First-principles data

amorphous InGaZnO4 bearing 6.9 OH groups per square nanometer, surface In atom (bonded to 5 O, and to Cl of the adsorbate; 1.2 Å below the adsorbate-free surface's top heavy atom) beside intact adsorbed TaCl5, coverage 0.86 per nm² by r2SCAN on r2SCAN+rVV10 geometries (remark: one small patch, and a learned potential made the glass; the surface is metastable, as it has a lower form; at best metastable, as a reacted form is lower; a bond of the surface opens) -> initial-state Bader charge of In (no core hole) 1.94 e, Q_Bader of In (final state, incl. core-hole charge) 2.37 e